| Formula | Case | Functional | Remark | Log10 of the forward rate constant in s⁻¹ (200 °C) | Log10 of the forward rate constant in s⁻¹ (300 °C) | Log10 of the forward rate constant in s⁻¹ (400 °C) |
|---|---|---|---|---|---|---|
| the reaction (CH3)3CNH2* → (CH3)3CNH* + H* on Mo(110) precovered with 2.9 (CH3)3CN per nm² | 1.75 nm² cell | harmonic transition-state theory on RPBE//rev-vdW-DF2 | may be too fast, as any rise to the separated fragments isn't counted; the reactant is unbound in this method, so this means little | 3.9 | 5.5 | 6.6 |